Q: What does r2SCAN+rVV10 give for BSeBr (space group P2_1/c)?
A: The magnetization M is 0.00 μ_B/atom.

Task: estimate the r2SCAN+rVV10 result for CaGeTe2 (space group R-3m).
Answer: magnetization M 0.00 μ_B/atom

Task: estimate the DFT-r2SCAN result for CdPoF6 (space group R-3).
Answer: magnetization M 0.00 μ_B/atom

Q: What does DFT-r2SCAN give for MgZr2C (space group P63/mmc)?
A: The magnetization M is 0.04 μ_B/atom.

Q: What does DFT-r2SCAN give for Li4BN2Cl (space group R-3m)?
A: The magnetization M is 0.00 μ_B/atom.

Task: estimate the DFT-r2SCAN result for CrSeI (space group Pmma).
Answer: magnetization M 0.00 μ_B/atom

Task: estimate the r2SCAN+rVV10 result for Ba3Hg10In (space group Immm).
Answer: magnetization M 0.00 μ_B/atom

Task: estimate the DFT-r2SCAN result for YNi2 (space group Fd-3m).
Answer: magnetization M 0.00 μ_B/atom